DFT results

r²SCAN with spin–orbit coupling predicts that SrCu intermetallic in P6$_{3}$/mmc, No. 194 (structure optimized with r2SCAN) (remark: without dispersion, so weakly bound layers or chains may lie too far apart) has a G/A (ballistic) across (0001) of 0.336 ×10¹⁵ S/m², a G/A (ballistic) across (10-10) of 0.365 ×10¹⁵ S/m², a G/A (ballistic) across (11-20) of 0.363 ×10¹⁵ S/m² and a G/A (ballistic) across (10-11) of 0.372 ×10¹⁵ S/m². HSE06-D3(BJ)//r²SCAN+rVV10 gives dicarbonyl(methylcyclopentadienyl)(nitrosyl)molybdenum adsorbed on a full inhibitor layer of (dimethylamino)trimethylsilane (bound by SiMe3(NMe2) + H* → SiC3H9* + C2H7N; 2.7 per nm²), less one molecule per cell, on a-Al$_{2}$O$_{3}$ (7.2 OH/nm²) (simulation cell cross-section 1.11 nm²) (remark: not checked against measurements; one patch of a glass that a learned potential made; the slab has a lower form) an adsorption energy for molecular (undissociated) adsorption, negative if favourable of -0.92 eV. HISS predicts that a Te atom occupying an O lattice site in monoclinic zirconium dioxide in P2$_{1}$/c, No. 14 (oxygen site having 4 zirconium neighbours, mean distance 2.21 Å, excess of spin-up over spin-down worth 1 μB at charge +3 and 0 μB at charge +2, charge +2 relaxed to a metastable form) (remark: it has rearranged away from the named sites; one charge is never the lowest (negative U)) has a mass-weighted atomic displacement between the relaxed +3 and +2 charge states of 3.36 amu^½ Å and a ΔR$_{max}$ between charge states +3 and +2 of 0.27 angstrom. DFT (r2SCAN) gives a H interstitial in baddeleyite-type hafnia (charge +1, C1 symmetry, atom: the defect's H, with 1 O and 1 Hf as neighbours) an O–H–Hf bond angle of 68 degrees, a H···A distance (A = nearest acceptor faced by O–H, here O) of 1.93 angstrom, a donor–acceptor distance d(O···O) for the closest acceptor faced by O–H of 2.61 angstrom and an O-H···O angle to the nearest acceptor that the O-H bond points toward of 124 degrees. r²SCAN on HSE06 geometries predicts that a defect pair of the N vacancy and a B atom occupying a Si lattice site in β-silicon nitride (charge -1, spin 1/2, on the N site with 3 Si at a mean 1.73 Å, about Cs symmetry, nucleus: N with 3 Si at 1.71 to 1.78 Å, 1.78 Å from the atom with the most spin) (remark: this charge is never the stable one) has a ¹⁴N nuclear quadrupole coupling constant of -2.24 MHz and a spin-up minus spin-down electron count in the atom's Voronoi cell of 0.022 electrons. a mean-field microkinetic model on r²SCAN+rVV10//rev-vdW-DF2 (worse than guessing on published processes) predicts that thermal ALD of NiSi on Ni/Si-terminated NiSi(111) from NiCp2, then Si2Cl6, then H2 (doses: 10 Pa for 2 s then 100 Pa for 10 s then 100 Pa for 10 s, with 5 s purges) (remark: this model missed its lab check; the model has no sink for the precursor's carbon, so any that stays limits growth; no growth of NiSi, with solid C favoured; that may be false, as this functional puts deposition too far uphill; not yet steady) has a net number of Ni atoms deposited per unit area per cycle at 300 °C of 0.0074 atoms/nm², a net number of Si atoms deposited per unit area per cycle at 300 °C of 0.00 atoms/nm², a net number of Ni atoms deposited per unit area per cycle at 400 °C of 0.059 atoms/nm² and a net number of Si atoms deposited per unit area per cycle at 400 °C of 0.020 atoms/nm². rev-vdW-DF2//r²SCAN+rVV10 gives CO on the fully Si–H terminated Si(110) surface (associative (non-dissociative) adsorption at 0.80 nm⁻²) (remark: not checked against measurements) an adsorption energy (negative if bound) of -0.09 eV. RPBE on r²SCAN geometries predicts that glide by [010] on the (101) slip plane of iridium monosilicide in Pnma, No. 62 (interplanar spacing at the slip plane 1.69 Å, lattice parameters b < a < c) (remark: not checked against measurements) has a γ$_{us}$ (normal and lateral relaxation) of 915 mJ/m². r²SCAN+rVV10 predicts that monoclinic (P21/c) HfO2 with uncompensated vacancies on 3.12% of the O sites (clamped to the polar phase's (111) plane at +2% biaxial strain, in its own lowest orientation, Hf32O62 cell) has a mean Born charge of hafnium of 5.08 e and a mean Born charge of oxygen of -2.62 e. r²SCAN+rVV10 predicts that the band of the skeletal bend at CH bonded to two C and Hf (the lower in wavenumber of 2 such; 2 modes per cell) at the reacting site before the step O-H* + O-Hf(C5H5)(NMe2)2* → (O)2Hf(C5H5)(NMe2)* + HNMe2 (earlier: HfCp(NMe2)3 binds at O-H and loses NMe2 as HNMe2) on amorphous SiO$_{2}$ with a surface OH density of 4.1 nm⁻² (supercell cross-section 1.5 nm²) (remark: one small patch, and a learned potential made the glass) has a weight of the assigned motion in the band of 80 %. rev-vdW-DF2 gives a stack of MoSe2, WSe2 and WSe2 (bottom to top) in AbA BcB AbA stacking (atomic planes listed from the bottom, A/B/C for anions, layers strained to share one in-plane unit cell) (remark: not checked against measurements) a unit cell length a of 3.297 angstrom, an interlayer E$_{bind}$ (per interface) of 22.39 meV/Å², a potential step ΔV (upper minus lower vacuum) of 40.4 mV and an out-of-plane 2D polarization (positive upward) of 0.358 pC/m. r²SCAN with semicore states gives an In atom (bonded to 5 O at 2.10 to 2.17 Å) in amorphous In-Ga-Zn-O (In:Ga:Zn = 5:1:3) (undefected host, quenched structure no. 2) (remark: such values missed their lab check, which had only other elements; a learned potential made the glass) a C_Q (e²qQ/h) of ¹¹⁵In of 314 MHz. RPBE ΔSCF on r²SCAN+rVV10 geometries gives an N atom (in C2H6N; bonded to 2 C, and to 2 Mo of the surface) of the adsorbed product of the step Ti(NMe2)4 → Ti(NMe2)3* + NMe2* on Mo(110), with half a layer of O in threefold hollows (2×1) (coverage 0.89 per nm²) (remark: its lab check passed, but had no case like this; the product may have lower forms) a N 1s core-level binding energy relative to E$_{F}$ (calibrated against one experimental peak) of 398.30 eV. optB88-vdW//rev-vdW-DF2 predicts that the reaction Ru(chd)* → Ru(cyclo[CH2CHCHCHCHCH])* + H* on Ru(0001) (chd: 1,3-cyclohexadiene) (remark: this method puts whole depositions too far uphill) has a ΔE$_{r}$ (each adsorbed species calculated separately) of -0.28 eV. r²SCAN + harmonic transition-state theory gives a V_O defect in the vicinity of the interface between a-Al$_{2}$O$_{3}$ and the (11-20) surface of ZnO (5.3 Å into the amorphous Al2O3 from interface 1, total charge +1, reaction: H in the O vacancy → the vacancy + H on a nearby anion) (remark: one path at one site in one model; the products have a lower arrangement; only H's modes are counted; no tunnelling; not checked against measurements) a kinetic isotope effect on the reverse rate constant, k$_{H}$/k$_{D}$, at 125 °C of 3.4 and a kinetic isotope effect on the reverse rate constant, k$_{H}$/k$_{D}$, at 400 °C of 2.2. HSE06 on r²SCAN geometries gives an In atom (bonded to 4 O and 1 H; to 5 O without the defect; 1.98 Å from the defect) at interstitial H (charge -1; as H on metal; nearest metals In at 1.9 Å, In at 2.0 Å, Ga at 3.2 Å, Ga at 3.3 Å and In at 3.3 Å) in amorphous In-Ga-Zn-O (In:Ga:Zn = 2:1:1) (remark: such values missed their lab check, which had only other elements; a learned potential made the glass; usually not the lowest form at this charge; the sign means little, as η is near 1) a C_Q (e²qQ/h) of ¹¹⁵In of 348 MHz. B3LYP-D4/C-PCM predicts that the aqueous cleavage of the Si-N bond of Si(NHSiH3)2F-NHSiH3 (a cluster model of silicon nitride) by HF2⁻ with NH4⁺ (3 further explicit waters, etchant at 1 mol/L, its parts already together, associative path) (remark: this method missed its lab check; ωB97M-V's Si-N barriers are far below those from measured etch rates) has a Gibbs free energy at 25 °C of the upper point relative to the lower point (points taken from the ωB97M-V barrier) of 55.7 kJ mol⁻¹. LAK on r²SCAN geometries predicts that an In atom (neighbours O at 2.05, 2.09, 2.13, 2.16 and 2.26 Å; nearest metal Ga at 3.25 Å; 4.47 Å from the defect) at an O vacancy (charge +1; the missing O was bonded to 2 In and 1 Ga; nearest metals Ga at 1.9 Å, In at 1.9 Å, In at 2.5 Å, Zn at 3.2 Å and In at 3.5 Å) in low-density a-InGaZnO$_{4}$ model with ρ = 5.53 g·cm⁻³ (remark: not checked against measurements; a learned potential made the glass; the isotropic part lacks core polarization; this form is never the stable one in HSE06) has an isotropic hyperfine parameter a for In-115 of 69.0 MHz, a ¹¹⁵In A-tensor principal value (smallest by absolute value) of 65.7 MHz, a principal hyperfine parameter A$_{ii}$ of ¹¹⁵In (second largest in magnitude) of 66.0 MHz and a principal value of A(¹¹⁵In) with the largest magnitude of 75.3 MHz. ωB97M-V/C-PCM//B3LYP-D4 predicts that the Si-N cleavage reaction in silicon nitride wet etching by aqueous OH⁻ (model cluster Si(OH)$_{3}$-NH$_{2}$) (no further explicit waters, etchant at 1 mol/L, associative path) (remark: this method missed its lab check; in ωB97M-V/SMD it lies below a neighboring minimum, so is no barrier from that side; with so few waters the separated reactants lie too high, so the etchant seems too reactive) has a Gibbs energy of the Si–N cleavage transition state (TS2) at 25 °C measured from the reactants at infinite separation of -29.8 kJ mol⁻¹. hybrid DFT (HSE06) gives oxygen vacancy near the a-SiO$_{2}$/a-InGaZnO$_{4}$ interface (distance to interface 2 = 4.3 Å, in a-InGaZnO$_{4}$, Zn coordination number 4) (remark: one site in one model; one charge is only metastable; the glass itself may hold the carrier; a nearby site is lower; a lower state of another sort isn't counted; not converged with the cell's size; a lower structure may be missing; this method missed its lab check) a thermodynamic transition level ε(+2/+1) relative to the valence band maximum of amorphous InGaZnO$_{4}$ of 3.01 eV, a (+2/+1) charge transition level below the CBM of amorphous InGaZnO$_{4}$ of -0.38 eV, a thermodynamic transition level ε(+2/+1) relative to the valence band maximum of amorphous SiO$_{2}$ of 4.18 eV and a (+2/+1) charge transition level below the CBM of amorphous SiO$_{2}$ of 3.29 eV. PBEsol on r²SCAN geometries gives Ga diffusion via vacancies in titanium trialuminide in I4/mmm, No. 139 (substituting for Al, as a complex with a vacant Al site) (remark: not checked against measurements) a vacancy–solute binding energy, positive for attraction of 0.03 eV. ωB97M-V//ωB97X-D3(BJ) gives the gas-phase dissociation IrCp(CO)(PF3)⁻ → IrCp(PF3)⁻ + CO (remark: not checked against measurements) an E$_{diss}$ at 0 K of 1.48 eV. rev-vdW-DF2 gives Hf on Mo's site beside a vacancy of Se in free-standing monolayer 2H-MoSe2 (remark: a lower bound, as the guest's own compounds aren't counted; not checked against measurements) a neutral defect formation energy under Mo-rich conditions, with μ_Hf referenced to hcp Hf of 1.22 eV and a neutral defect formation energy under Se-rich conditions, with μ_Hf referenced to hcp Hf of 0.30 eV. scalar-relativistic r²SCAN predicts that the Nb–Pd pair (neutral atoms, isolated) (lowest state found, referenced to the free atoms) (remark: not checked against measurements) has a V(r = 0.7 Å) of 921.5 eV, a V(r = 0.8 Å) of 541.1 eV, a V(r = 0.9 Å) of 318.3 eV, a V(r = 1 Å) of 191.1 eV, a V(r = 1.1 Å) of 116.8 eV and a V(r = 1.2 Å) of 71.59 eV.